First-principles data

- AuCo2Y6 [No. 71]: r2SCAN meta-GGA magnetisation 0.020 T, spin polarisation at Fermi level 11 %
- Sn3Sr9N2 [No. 164]: r2SCAN meta-GGA magnetisation 0.022 T, spin polarisation at Fermi level 25 %